{"formula": "SiCl2I2* on TiSi2(131) (C54 phase, Si/Ti termination, cell with a < b < c)", "xc": "optB88-vdW//rev-vdW-DF2", "remark": "the same calculation in rev-vdW-DF2 missed its lab check; an adsorbate has partly split; some starts fell apart, so it may be short-lived", "E_ad (negative = bound) [eV]": -2.64, "ΔE_form (ref. HCl(g), SiH4(g), HI(g), H2(g)) [eV]": -5.59}
{"formula": "wurtzite-structure AlN with 33.3% of its cation sites occupied by Lu", "case": "(0001) film at +3% biaxial strain, one quasi-random Al32Lu16N48 cell", "xc": "LDA", "remark": "not checked against measurements", "longitudinal acoustic velocity along c (open circuit) [km s⁻¹]": 6.31}